Calculated properties

crystal & space group & system & method & result & experiment \\
\hline
W$_{9}$C & Pmn2$_{1}$ & - & DFT (r2SCAN) & density 18.56 g/cm3; ΔE vs. competing phases 66 meV per atom; cohesive energy per atom 7.90 eV/atom; electronic DOS g(E$_{F}$) 0.41 per eV per atom & - \\
ThPt$_{2}$O$_{4}$ & I4$_{1}$/a & - & DFT (r2SCAN) & density 12.50 g/cm3; ΔE vs. competing phases 122 meV per atom; cohesive energy per atom 6.06 eV/atom & - \\
FeMnSi$_{5}$ & P2/m & - & DFT (r2SCAN) & magnetic moment 0.0 μB/atom & - \\
ZrAs2Se5 & P-1 & - & the learned potential PET-MAD, at its own relaxed structure and not DFT's & equilibrium volume predicted by a machine-learned interatomic potential 27.79 A^3/atom; ML-potential energy of formation for structures optimised with the same potential -0.671 eV/atom; machine-learned force field energy above the hull of competing phases at MLFF-optimised geometries 11 meV per atom & - \\
Ru$_{4}$C & R$\bar{3}$m & no spin & DFT (r2SCAN) & density 11.44 g/cm3; cohesive energy per atom 6.42 eV/atom; electronic DOS g(E$_{F}$) 0.65 per eV per atom & - \\
Co$_{4}$ZrY & F$\bar{4}$3m & - & DFT (PBEsol) & E$_{f}$ -0.3 eV/atom & - \\
SnMgP$_{2}$ & P2$_{1}$/c & - & DFT (r2SCAN) & density 3.11 g/cm3; ΔE vs. competing phases 107 meV per atom; cohesive energy per atom 3.24 eV/atom & - \\
HgReCl6 & C2 & - & r2SCAN+rVV10 & density 4.78 g/cm3; ΔE vs. competing phases -16 meV per atom; cohesive energy per atom 2.97 eV/atom & - \\
MoCa$_{3}$O$_{5}$ & P1 & - & DFT (r2SCAN) & E$_{f}$ -2.8 eV/atom & - \\
Pt$_{3}$OsSc$_{3}$PaSb$_{4}$ & R3m & - & DFT (r2SCAN) & B$_{0}$ 125 GPa & - \\
allabogdanite (Fe2P) & Pnma & - & DFT (r2SCAN) & magnetic moment 1.0 μB/atom & Fe2P (hexagonal, P-62m): saturation moment per atom 0.98 μB \\
PtY$_{3}$Gd$_{3}$Sr$_{4}$Ba$_{3}$Te$_{12}$ & R3 & - & DFT (r2SCAN) & calculated energy gap 0.1 eV & - \\
NiGe$_{2}$O$_{5}$ & P$\bar{1}$ & - & r2SCAN+U & calculated energy gap 2.2 eV & - \\
GaNiF$_{5}$ & P2$_{1}$/c & - & r2SCAN+U & calculated minimum direct band gap 5.05 eV & - \\
Ag₅SbPON & P1 & - & r2SCAN+rVV10 & E$_{f}$ -0.4 eV/atom & - \\
HfFeP & Pnma & (210) surface & DFT (r2SCAN) & work function Φ 3.9 eV & - \\